Calculated properties

| Compound | Space group | System | Theory | Remark | Apparent carrier concentration from the magnitude of the mean Hall coefficient at 295 K [×10²² cm⁻³] | Hall mobility per nanometre of carrier mean free path (T = 295 K) [cm²/(V s)] |
|---|---|---|---|---|---|---|
| ScOsB2 | Pnma | r2SCAN structure, axes b < a < c | LAK + Boltzmann transport with a constant mean free path | the same calculation in r2SCAN missed its lab check | 3.96 | 0.497 |